First-principles data

PBE predicts that CdSn2O3 (space group C2/m) (+2.4% uniaxial strain along [010]) has a volume of 18.9 Å³/atom.